First-principles data

thermal ALD of Mo on Mo(110) from MoCl5, then chd, doses: 10 Pa for 2 s then 100 Pa for 10 s, with 5 s purges, chd: 1,3-cyclohexadiene | a mean-field microkinetic model on rev-vdW-DF2 (worse than guessing on published processes) (remark: this model missed its lab check; no growth of Mo, with solid MoCl2 favoured; that may be false, as this functional puts deposition too far uphill) | net growth per cycle (GPC) of Mo at 100 °C 0.00 atoms/nm² | net growth per cycle (GPC) of Mo at 200 °C 0.00 atoms/nm² | net growth per cycle (GPC) of Mo at 300 °C 0.00 atoms/nm² | net growth per cycle (GPC) of Mo at 400 °C 0.00 atoms/nm²
thermal ALD of Mo3Si on Si-terminated Mo3Si(110) from Mo((CH3)3CN)2(N(CH3)2)2, then SiCl4, then H2, doses: 10 Pa for 2 s then 100 Pa for 10 s then 100 Pa for 10 s, with 5 s purges | a mean-field microkinetic model on r²SCAN+rVV10//rev-vdW-DF2 (worse than guessing on published processes) (remark: this model missed its lab check; growth from the precursor alone may be false; the model has no sink for the precursor's carbon, so any that stays limits growth; saturation is unsure, as dense layers rebuild the surface; no growth of Mo3Si, with solid Si3N4 favoured; that may be false, as this functional puts deposition too far uphill) | net growth per cycle (GPC) of Mo at 200 °C 0.00 atoms/nm² | net growth per cycle (GPC) of Si at 200 °C 0.00 atoms/nm² | net growth per cycle (GPC) of Mo at 300 °C 0.058 atoms/nm² | net growth per cycle (GPC) of Si at 300 °C 0.12 atoms/nm²
thermal ALD of MoSi2 on Si-terminated tetragonal MoSi2(112) from Mo(C6H6)2, then SiH4, doses: 10 Pa for 2 s then 100 Pa for 10 s, with 5 s purges | a mean-field microkinetic model on r²SCAN+rVV10//rev-vdW-DF2 (worse than guessing on published processes) (remark: this model missed its lab check; the model has no sink for the precursor's carbon, so any that stays limits growth; saturation is unsure, as dense layers rebuild the surface; self-limited growth, with solid SiC favoured) | net growth per cycle (GPC) of Mo at 400 °C 1.6 atoms/nm² | net growth per cycle (GPC) of Si at 400 °C 3.2 atoms/nm²